First-principles data

CN adlayer on the Ru(0001) surface (surface cell area 1.02 nm²) was studied in r²SCAN+rVV10//rev-vdW-DF2, where its integral formation energy per adsorbate at 1.0 nm⁻² coverage, vs. CH4(g), NH3(g) and H2(g) equals 1.82 eV, its integral formation energy per adsorbate at 2.0 nm⁻² coverage, vs. CH4(g), NH3(g) and H2(g) equals 1.83 eV, its integral formation energy per adsorbate at 3.9 nm⁻² coverage, vs. CH4(g), NH3(g) and H2(g) equals 1.88 eV, its integral formation energy per adsorbate at 4.9 nm⁻² coverage, vs. CH4(g), NH3(g) and H2(g) equals 1.99 eV, its integral formation energy per adsorbate at 6.9 nm⁻² coverage, vs. CH4(g), NH3(g) and H2(g) equals 2.19 eV and its integral formation energy per adsorbate at 7.9 nm⁻² coverage, vs. CH4(g), NH3(g) and H2(g) equals 2.29 eV.

a layer of Br adatoms on the Si-terminated C49-TiSi2(021) surface (a < c < b setting) (surface cell area 1.36 nm²) was studied in RPBE//rev-vdW-DF2 (remark: not checked against measurements; the surface itself rearranges; may be far too high, as forms that rebuild the surface were set aside), where its E_f per adsorbate at 10.3 nm⁻² (average, referenced to Br2(g)) equals -0.96 eV.

Within r²SCAN+rVV10//rev-vdW-DF2, BH adlayer on the Mo(110) surface (surface cell area 1.12 nm²) is found to have an average formation energy per adsorbate with respect to BH3 and H2 gases, 0.9 adsorbates/nm² of -1.80 eV, an average formation energy per adsorbate with respect to BH3 and H2 gases, 5.3 adsorbates/nm² of -2.07 eV, an average formation energy per adsorbate with respect to BH3 and H2 gases, 8.0 adsorbates/nm² of -2.05 eV, an average formation energy per adsorbate with respect to BH3 and H2 gases, 10.7 adsorbates/nm² of -2.02 eV, an average formation energy per adsorbate with respect to BH3 and H2 gases, 14.3 adsorbates/nm² of -1.98 eV and an average formation energy per adsorbate with respect to BH3 and H2 gases, 16.9 adsorbates/nm² of -1.82 eV.

Within rev-vdW-DF2, an atomic hydrogen overlayer on the Mo/Si-terminated tetragonal MoSi2(110) surface (surface cell area 1.25 nm²) (remark: not checked against measurements) is found to have an E_f per adsorbate at 0.8 nm⁻² (average, referenced to H2(g)) of -0.23 eV, an E_f per adsorbate at 2.4 nm⁻² (average, referenced to H2(g)) of -0.25 eV, an E_f per adsorbate at 5.6 nm⁻² (average, referenced to H2(g)) of -0.25 eV, an E_f per adsorbate at 8.0 nm⁻² (average, referenced to H2(g)) of -0.27 eV, an E_f per adsorbate at 11.2 nm⁻² (average, referenced to H2(g)) of -0.26 eV and an E_f per adsorbate at 13.6 nm⁻² (average, referenced to H2(g)) of -0.23 eV.